Within HSE06, C14H12CoN4 in C2/c is found to have a theoretical band-gap energy of 3.76 eV.

Within r²SCAN, ordered ScPtGa1.5Al0.5 in Cm is found to have a theoretical band-gap energy of 0.00 eV.

Within HSE06, SrEuO(BO3) in Pnma is found to have a theoretical band-gap energy of 3.58 eV.

Within HSE06, NpOBr2 in Cm is found to have a theoretical band-gap energy of 2.60 eV.

MgFeCrO4 in P4122 was studied in HSE06, where its theoretical band-gap energy equals 3.17 eV.

C13H13N3O in Pc was studied in HSE06, where its theoretical band-gap energy equals 3.94 eV.

FePt12Ga3 in P4/mmm was studied in r²SCAN, where its theoretical band-gap energy equals 0.00 eV.

Within HSE06, AgAsTeO6 in P-31c is found to have a theoretical band-gap energy of 2.11 eV.